formula; symmetry; case; theory; result
inverse Heusler CoMn₂Sb; -; neutral Co-on-Mn antisite (next to 4 Mn and 4 Sb), calculated in a cell of 32 atoms; LDA; "density of states within about 0.4 eV of the Fermi energy 0.811 states/eV per atom; spin polarization near the Fermi level 54.68 %; largest local magnetic moment (spin contribution) 2.978 μ_B"
(001)-oriented orthorhombic B₃CV₃ surface; Cmcm, no. 63; film thickness 5.9 Å; HSE06; workfunction 4.58 eV